With r²SCAN, we obtain for La-substituted wurtzite Al₀.₆₇Sc₀.₃₃N (8.33% cation-site substitution) (stress-free, Al₂₈Sc₁₆La₄N₄₈ SQS supercell, one configuration) (remark: the same calculation in r2SCAN+rVV10 missed its lab check) a thickness coupling coefficient kt² of 15.9 %.
Calculations on wurtzite AlN co-doped with Mg (12.5% of cation sites) and W (4.17% of cation sites) (stress-free, Al₄₀Mg₆W₂N₄₈ SQS supercell, one configuration) with HSE06 (remark: the same calculation in r2SCAN+rVV10 missed its lab check) yield a thickness coupling coefficient kt² of 10.8 %.
With LDA, we obtain for Lu-substituted wurtzite AlN (8.33% cation-site substitution) ((0001) film, +1% epitaxial strain, one Al₄₄Lu₄N₄₈ SQS supercell) (remark: the same calculation in r2SCAN+rVV10 missed its lab check) a thickness coupling coefficient kt² of 13.8 %.
Calculations on wurtzite ZnO co-doped with Li (25% of cation sites) and Sc (25% of cation sites) (stress-free, Zn₂₄Li₁₂Sc₁₂O₄₈ SQS supercell, one configuration) with LDA (remark: not checked against measurements) yield a thickness coupling coefficient kt² of 35.7 %.
With GGA-PBEsol, we obtain for wurtzite GaN with Be on 18.8% of the cation sites and compensating vacancies on 6.25% of the N sites (stress-free, Ga₃₉Be₉N₄₅ SQS supercell, one configuration) (remark: not checked against measurements) a thickness coupling coefficient kt² of 1.6 %.
Calculations on Y-substituted wurtzite Al₀.₈₃Sc₀.₁₇N (2.08% cation-site substitution) (stress-free, Al₃₉Sc₈YN₄₈ SQS supercell, one configuration) with GGA-PBEsol (remark: the same calculation in r2SCAN+rVV10 missed its lab check) yield a thickness coupling coefficient kt² of 13.6 %.
Calculations on wurtzite AlN co-doped with Ca (4.17% of cation sites) and Hf (4.17% of cation sites) (stress-free, Al₄₄Ca₂Hf₂N₄₈ SQS supercell, one configuration) with r²SCAN (remark: the same calculation in r2SCAN+rVV10 missed its lab check) yield a thickness coupling coefficient kt² of 8.7 %.
Calculations on wurtzite AlN co-doped with Ca (8.33% of cation sites) and Ti (8.33% of cation sites) ((0001) film, +2% epitaxial strain, one Al₄₀Ca₄Ti₄N₄₈ SQS supercell) with LDA (remark: the same calculation in r2SCAN+rVV10 missed its lab check) yield a thickness coupling coefficient kt² of 18.8 %.
Calculations on wurtzite AlN co-doped with Zn (8.33% of cation sites) and Ge (8.33% of cation sites) (stress-free, Al₄₀Zn₄Ge₄N₄₈ SQS supercell, one configuration) with GGA-PBEsol (remark: the same calculation in r2SCAN+rVV10 missed its lab check) yield a thickness coupling coefficient kt² of 6.1 %.
With r2SCAN+rVV10, we obtain for wurtzite GaN with Mg on 16.7% of the cation sites and Hf on 16.7% of the cation sites ((0001) film at +2% biaxial strain, one quasi-random Ga32Mg8Hf8N48 cell) (remark: not checked against measurements) a thickness coupling coefficient kt² of 17.9 %.
Calculations on wurtzite Al₀.₆₇Sc₀.₃₃N co-doped with Ca (2.08% of cation sites) and Si (2.08% of cation sites) (stress-free, Al₃₀Sc₁₆SiCaN₄₈ SQS supercell, one configuration) with HSE06 (remark: the same calculation in r2SCAN+rVV10 missed its lab check) yield a thickness coupling coefficient kt² of 21.3 %.
Calculations on La-doped wurtzite AlN with La on 25% of cation sites, confined to alternate (0001) planes (unstrained Al₃₆La₁₂N₄₈ supercell) with r²SCAN (remark: the same calculation in r2SCAN+rVV10 missed its lab check) yield a thickness coupling coefficient kt² of 1.1 %.
Calculations on Hf,C-codoped wurtzite AlN with 4.17% of the cation sites occupied by Hf and 4.17% of the anion sites by C (stress-free, Al₄₆Hf₂C₂N₄₆ SQS supercell, one configuration) with r2SCAN+rVV10 (remark: this method missed its lab check) yield a thickness coupling coefficient kt² of 9.9 %.
Calculations on Ga-substituted wurtzite Al₀.₇₅Sc₀.₂₅N (25% cation-site substitution) (stress-free, Al₂₄Sc₁₂Ga₁₂N₄₈ SQS supercell, one configuration) with r²SCAN (remark: the same calculation in r2SCAN+rVV10 missed its lab check) yield a thickness coupling coefficient kt² of 10.7 %.
Calculations on wurtzite ZnO co-doped with Li (16.7% of cation sites) and B (16.7% of cation sites) (stress-free, Zn₃₂Li₈B₈O₄₈ SQS supercell, one configuration) with r²SCAN (remark: not checked against measurements) yield a thickness coupling coefficient kt² of 10.2 %.
Calculations on Be-substituted wurtzite ZnO (8.33% cation-site substitution) ((0001) film, -2% epitaxial strain, one Zn₄₄Be₄O₄₈ SQS supercell) with r2SCAN+rVV10 (remark: not checked against measurements) yield a thickness coupling coefficient kt² of 4.7 %.